Calculated properties

1. Mg2SnGeO6 (space group C2/m): PBE0 computed direct gap E_g,dir 4.997 eV
2. S (space group P3221), +4.5% biaxial strain in the (11-20) plane, other dimensions held: B3LYP computed direct gap E_g,dir 3.367 eV
3. C2N2O6S2 (space group C2/c), at 4.5 GPa: HISS computed direct gap E_g,dir 6.024 eV
4. C3ClN (space group P2_1/m), at 3 GPa: HLE16 computed direct gap E_g,dir 4.134 eV
5. Cd6S2SeTe3 (space group P3m1), +2% uniaxial strain along [0001], other dimensions held: HSE06 computed direct gap E_g,dir 0.869 eV, energy relative to the unstrained structure 2.532 meV per atom, uniaxial tensile stress (negative in compression) 1.549 GPa
6. RbAlP (space group C2/m), -0.8% uniaxial strain along [010]: HSE06 computed direct gap E_g,dir 1.738 eV, reciprocal of the direction-averaged inverse hole effective mass 0.482 m₀, energy relative to the unstrained structure 0.381 meV per atom, uniaxial tensile stress (negative in compression) -0.579 GPa
7. CdBiAsO5 (space group P-1): SCAN+rVV10 computed direct gap E_g,dir 3.685 eV
8. LiH4PCO3 (space group P2_1/c), -1.2% uniaxial strain along [010]: HSE06+D3(BJ) computed direct gap E_g,dir 7.895 eV, reciprocal of the direction-averaged inverse hole effective mass 4.045 m₀, energy relative to the unstrained structure 0.194 meV per atom, uniaxial tensile stress (negative in compression) -0.530 GPa